Computed values

According to r2SCAN, indium replacing tin (site 2 of 2) in Ag2Se8Sn3 (C2/m) (1 in 6) has an a-axis lattice constant of 12.95 angstrom, a unit-cell parameter b of 7.651 angstrom, a c of 6.986 angstrom, a mean dopant-site bond length (CN = 6) of 2.745 angstrom and a change in cell volume per atom of 0.147 %.
According to r2SCAN, aluminum replacing tin in β-O4SnW (1 in 4) has an a-axis lattice constant of 7.321 angstrom, a mean dopant-site bond length (CN = 3) of 1.811 angstrom and a change in cell volume per atom of -1.109 %.
According to r2SCAN-L, PtSrZn (P-6m2) has a density of electronic states g(E) within roughly 0.2 eV on either side of the Fermi level of 0.360 states/eV per atom and an average Fermi velocity of 7.129 10⁵ m/s.
At the HSE06 level, tin replacing copper in stannite-type CZGS (1 in 10) shows a calculated maximum bandgap in the neighbourhood of the Fermi energy of 1.180 eV and a calculated ε(lowest unoccupied) − ε(highest occupied) of 0.000 eV. Experimentally, undoped Cu2ZnGeS4 (stannite, I-42m) has a band gap of 2.25 eV (300 K, direct).
At the r2SCAN level, IrMg3Y3Zn2 (P31m) shows a density of electronic states g(E) within roughly 0.4 eV on either side of the Fermi level of 0.901 states/eV per atom.
At the r2SCAN level, the (0001) surface of MnAu3 (P63/mmc) (4.7 Å film) (remark: not the ground state) shows a density of electronic states g(E) within roughly 0.2 eV on either side of the Fermi level of 0.384 states/eV per atom and a highest spin magnetic moment among all atomic sites of 4.492 Bohr magnetons.
At the LDA level, osmium replacing ruthenium (site 2 of 2) in Cu3O6Ru (R-3) (1 in 4) shows a density of electronic states g(E) within roughly 0.4 eV on either side of the Fermi level of 0.674 states/eV per atom, a spin polarization around the Fermi energy of 1.00 %, a net spin magnetisation per cell of 0.703 Bohr magnetons and a highest spin magnetic moment among all atomic sites of 0.221 Bohr magnetons.
At the PET-OMat-S (machine-learned potential) level, ordered Mg0.4Zn0.6S0.2Se0.8 (R3m) shows an E_f of -0.93 eV atom⁻¹.
According to PBEsol, the (001) surface plane of Bi2NaO6Ru (P2_1/c) (12.0 Å film) (remark: not the ground state) has an electron work function of 4.10 eV.
According to HSE06, aluminum replacing zinc (site 4 of 4) in HgTe3Zn2 (Pm) (1 in 8) has a calculated maximum bandgap in the neighbourhood of the Fermi energy of 1.028 eV and a calculated ε(lowest unoccupied) − ε(highest occupied) of 0.000 eV.
At the PET-OMat-S (machine-learned potential) level, barium replacing rubidium (site 2 of 2) in ordered Cs0.2Rb0.8Br (Immm) (1 in 12) shows an energy of substitution of -0.01 eV.
According to r2SCAN+D3(BJ), Br substituting for Se in SbSeCl (P63mc) (1 in 18) (remark: doubtful) has an energy of substitution of 0.12 eV.
At the SevenNet-0+D3(BJ) (machine-learned potential) level, gadolinium replacing bismuth in Bi2O9Si3 (P6_3/m) (1 in 4) shows an energy of substitution of -5.62 eV.
According to r2SCAN+rVV10+SOC, a neutral copper antisite on the rhodium site in Cu5Rh4 (I4/mmm) (27-atom cell) has a density of electronic states g(E) within roughly 0.4 eV on either side of the Fermi level of 0.992 states/eV per atom.
At the LDA level, iron replacing copper (6-fold site) in Co3Cu3S8 (R-3m) (1 in 6) (remark: doubtful: it includes the strain energy of another functional's geometry) shows an energy of substitution of -1.45 eV.
According to r2SCAN, Cu3Fr3Sb2 (R-3m) has a mean atomic volume of 36.8 Å^3/atom.
According to TM, a neutral Se vacancy (next to 2 Nb and 1 Pd) in PdNb2S2Se4 (C2/m) (27-atom cell, from the pure elements) (remark: doubtful: it includes the strain energy of another functional's geometry) has an E_f of 2.70 eV.
According to HSE06, the (110) surface of ScZrN2 (P4/mmm) (6.8 Å film) has a density of electronic states g(E) within roughly 0.2 eV on either side of the Fermi level of 0.172 states/eV per atom.
According to PBEsol, a neutral lanthanum vacancy in AsLaSSr (R3m) (28-atom cell) has a net spin magnetisation per cell of 1 Bohr magnetons and a highest spin magnetic moment among all atomic sites of 0.096 Bohr magnetons.
At the LDA level, N substituting for As (site 6 of 6) in In5GaAs6 (P3m1) (1 in 18) (remark: doubtful: it includes the strain energy of another functional's geometry) shows an energy of substitution of 0.67 eV.
At the r2SCAN level, selenium on a lattice site (7-fold site) in α-elemental boron (R-3m) (1 in 48) shows a calculated maximum bandgap in the neighbourhood of the Fermi energy of 0.589 eV and a calculated ε(lowest unoccupied) − ε(highest occupied) of 0.000 eV. When undoped B (phase not stated) is measured, the band gap is 1.55 eV (298 K).
At the PBEsol+SOC level, NdRh2P2 (P4/nmm) shows a total magnetic moment per atom of 0.63 μ_B/atom.
According to r2SCAN, the (010) surface plane of C4Ti2VW (C2/m) (6.0 Å film) has an electron work function of 4.08 eV.
According to RS-DDH, Br2CaClIn (Cmcm) has a calculated maximum bandgap in the neighbourhood of the Fermi energy of 4.742 eV and a calculated ε(lowest unoccupied) − ε(highest occupied) of 4.742 eV.